formula, symmetry, system, method, remark, surface energy [J/m²]
YScMn2CSi2, Cm, "(010) surface, 3.7 Å film", DFT-PBEsol, -, 2.27
Pd₄RhY₅, P4/mmm, "(110)-oriented surface, 4.9 Å thick", DFT-PBEsol, -, 1.09
Al₅P₂Sb₃, Imm2, "(100)-oriented surface, 8.3 Å thick", r²SCAN+SOC, doubtful: it includes the strain energy of another functional's geometry, 0.69
Zn₆TiZr₅, Cmmm, "(010)-oriented surface, 6.9 Å thick", DFT-PBEsol, -, 1.87
Ga₂Pt₂ScCa, P-3m1, "(11-20)-oriented surface, 8.7 Å thick", hybrid DFT (HSE06), doubtful: it includes the strain energy of another functional's geometry, 1.37
ScLuLa₂O₆, P3m1, "(11-20)-oriented surface, 3.7 Å thick", DFT-PBEsol, -, 0.71
Ga2PSb, Cm, "(010) surface, 10.2 Å film", r²SCAN+D3(BJ), -, 0.77
corundum-type V₂O₃, -, "(11-20)-oriented surface, 9.5 Å thick", DFT-PBEsol, doubtful, 1.60
Sn₂AuNi, Pmmn, "(001)-oriented surface, 9.0 Å thick", DFT (r2SCAN), -, 0.84
BaZn2Al5, Immm, "(100) surface, 8.5 Å film", GAM, doubtful: it includes the strain energy of another functional's geometry, 0.87
In₃Ir₂TiZr₂, Amm2, "(010)-oriented surface, 19.3 Å thick", MACE-MPA-0 (machine-learned potential), -, 1.56
Bi3Te2Se2, C2/m, "(110) surface, 8.3 Å film", PET-OMAD-S (machine-learned potential), -, 0.31
RhKSe₂, R-3m, "(11-20)-oriented surface, 3.9 Å thick", DFT-PBEsol, -, 0.58
MoTa₂Ti₆, P-3, "(0001)-oriented surface, 8.4 Å thick", N12, doubtful: it includes the strain energy of another functional's geometry, 2.30
ZnAgMn, P4/nmm, "(110)-oriented surface, 7.9 Å thick", r²SCAN+rVV10, -, 1.92
L12 Ir₃Ti, Pm-3m, "(311)-oriented surface, 3.5 Å thick", DFT (r2SCAN), -, 3.18